Simulation summary

| Compound | System | Theory | Remark | Result |
|---|---|---|---|---|
| decomposition of surface-bound Mo(CH₂CHCH₂)₄ to surface-bound Mo(CH₂CHCH₂)₃(CH₂CHCH) and hydrogen adatom on Mo(110) | - | RPBE//rev-vdW-DF2 | the barrier may be too low, as DFT didn't follow the whole path | ETS − EIS, with the adsorbed reactant as initial state 0.92 eV; apparent activation energy relative to the gas-phase reactant 0.66 eV |
| decomposition of surface-bound CH₃CH to surface-bound CH₂CH and hydrogen adatom on Ir(111) | - | rev-vdW-DF2 | this method missed its lab check | ETS − EIS, with the adsorbed reactant as initial state 0.33 eV |
| reaction Ru(cymene)(chd)* → Ru(chd)* + cymene* on Ru(0001) precovered with 0.6 cymene per nm² | 1.59 nm² cell, chd: 1,3-cyclohexadiene, cymene: p-cymene | rev-vdW-DF2 | this method missed its lab check on clean surfaces' barriers; the barrier may be too high, as the path starts above the reactants' lowest state | ETS − EIS, with the adsorbed reactant as initial state 0.96 eV |
| the reaction BH2OCH(CH2N(CH3)2)(CH3)* → dmap* + BH2* on Ni(111) | dmap: 1-dimethylamino-2-propoxide | r2SCAN+rVV10//rev-vdW-DF2 | the same calculation in rev-vdW-DF2 missed its lab check | ETS − EIS, with the adsorbed reactant as initial state 0.89 eV; apparent activation energy relative to the gas-phase reactant -1.19 eV |
| the reaction CCCC* → CCC* + C* on Ni-terminated δ-Ni2Si(100) (axes b < a < c) | - | optB88-vdW//rev-vdW-DF2 | the same calculation in rev-vdW-DF2 missed its lab check | ETS − EIS, with the adsorbed reactant as initial state 2.08 eV |
| the reaction CCHCHCHCHC* → CCHCHCCHC* + H* on Rh(111) | - | rev-vdW-DF2 | this method missed its lab check | ETS − EIS, with the adsorbed reactant as initial state 0.88 eV |
| reaction H2* → 2 H* on Al/Sc-terminated Al3Sc(111) precovered with 13.8 N per nm² | cell cross-section 1.16 nm^2 | optB88-vdW//rev-vdW-DF2 | the same calculation in rev-vdW-DF2 missed its lab check on clean surfaces' barriers; the surface itself rearranges; the layer rearranges into a lower form than its reference; counts from the reactant's rearranged layer; the layer is metastable | ETS − EIS, with the adsorbed reactant as initial state 0.81 eV; transition-state energy relative to the separately adsorbed products 2.32 eV |
| hydrogen loss from adsorbed CH₃NCH (CH₃NCH* → CH₃NC* + H*) on the Si/Ti-terminated C54-TiSi₂(131) slab with bulk axes a < b < c | - | optB88-vdW//rev-vdW-DF2 | the same calculation in rev-vdW-DF2 missed its lab check | ETS − EIS, with the adsorbed reactant as initial state 0.80 eV |